DFT-r2SCAN predicts that Y₂TeS₂ (space group #71) has a total magnetic moment per atom of 0.00 μ_B/atom.
DFT-r2SCAN predicts that ordered MgTe₀.₂₅Se₀.₅S₀.₂₅ (space group #115) has a volume of 27.0 A^3/atom.
DFT-r2SCAN predicts that ordered TiGe₁.₅Si₀.₅ (space group #38) has a total magnetic moment per atom of 0.00 μ_B/atom.
r2SCAN+DMFT at 600 K with a fixed double counting, paramagnetic, with an assumed rate for phonons gives Sr₅Ti₅O₁₃ (space group #83) (double counting: fixed, bands: r2scan, kelvin: 600) (remark: with mostly assumed scattering) a paramagnetic-state electrical resistivity at 600 K from dynamical mean-field theory of 321 μΩ-cm and a S(600 K) from paramagnetic DMFT of -48 μV K⁻¹.
r2SCAN+rVV10, from the optical spectrum gives Mn5C2 (space group C2/c) a Drude plasma frequency of 2.05 eV.
r2SCAN+U+rVV10 with independent particles and HSE06's gap, where absorption reaches 1 per μm gives PbMn₂Cl₆ (space group #162) (gap: HSE06, wavelength: 589, thickness: 500) a photon energy at which the absorption coefficient reaches 1 μm⁻¹ of 4.70 eV.
DFT-r2SCAN gives geikielite (MgTiO3) (space group R-3) a largest principal value of the r2SCAN BTE lattice thermal conductivity tensor at 300 K of 12.27 W/(m K).
r2SCAN+U gives Bi₂MnScO₆ (space group #15) a phonon mean free path at 50% cumulative lattice thermal conductivity at 300 K (BTE, r2SCAN+U) of 13.2 nm and a 4-phonon to total scattering rate ratio τ_4ph⁻¹/τ_tot⁻¹ for heat-carrying modes (phonon BTE, r2SCAN+U, 300 K) of 15.8 %.
r2SCAN+rVV10 predicts that Hf₃SiO₈ (space group #215) has a volume of 10.3 A^3/atom.
DFT-r2SCAN predicts that La₃BiO₆ (space group #148) (non-spin-polarized) has an enthalpy of formation of -3.05 eV atom⁻¹.
DFT-r2SCAN predicts that FeAlSi (space group #64) has a theoretical density of 4.46 g cm⁻³, an energy relative to competing phases of 171 meV/atom, an atomization energy per atom of 4.41 eV atom⁻¹ and a total density of states (TDOS) at E_F of 0.36 per eV per atom.
DFT-r2SCAN gives the (110) face of chalcopyrite MgSiAs₂ (space group #122) an ionization energy of 5.46 eV.